Calculated properties

1. AsGaO<sub>6</sub>Si (space group P312, No. 149), neutral oxygen-site vacancy (V<sub>O</sub>): r2SCAN vacancy-induced change in total magnetic moment 0.00 μB
2. Na<sub>2</sub>O<sub>9</sub>Ti<sub>4</sub> (space group C2/m, No. 12), helium interstitial (He<sub>i</sub>): PBEsol binding energy of a single interstitial He atom -0.61 eV, lattice volume expansion due to a single helium interstitial 4.5 Å³, change in total magnetic moment of the cell on adding one He atom 0.00 μB
3. Cd3Ga2Ge3O12 (space group Ia-3d): HSE06 calculated E<sub>g</sub> (direct) 3.77 eV, calculated band gap including spin-orbit coupling 3.74 eV
4. Mo<sub>2</sub>ScTc<sub>2</sub>Ti<sub>2</sub>(02-21) surface (space group R-3m, No. 166): r2SCAN surface energy 2.59 J/m^2
5. Pb (space group Fm-3m): r2SCAN E<sub>f</sub> 0.00 eV/atom
6. NaO<sub>5</sub>V<sub>2</sub> (space group Pmmn, No. 59): r2SCAN modulus of elasticity in shear 39 GPa, modulus of elasticity 96 GPa
7. Mg<sub>4</sub>O<sub>5</sub>Ti(110) surface (space group I4/mmm, No. 139): r2SCAN surface energy 1.08 J/m^2
8. HfNO<sub>3</sub>Ta (space group P2<sub>1</sub>, No. 4): r2SCAN D<sub>calc</sub> 10.46 g/cc, E<sub>hull</sub> (compound itself excluded from the hull) 52 meV/atom, crystal binding energy relative to isolated atoms 7.54 eV/atom